Simulation summary

r²SCAN predicts that NiTeO (space group P4/nmm) has a lattice constant a of 3.746 Å and a unit-cell parameter c of 7.650 Å.
PET-OMat-S+D3(BJ) (machine-learned potential) gives BaSrLa2Cu2S6 (space group Amm2) a bulk elastic modulus of 52 GPa.
WC predicts that WC-type RuB (11-20) (8.5 Å thin film) has a calculated Eg of 0.00 eV.
GGA-PBEsol gives Sc2PtSn (space group P2_1/m) an atomic volume of 20.2 Å³ per atom.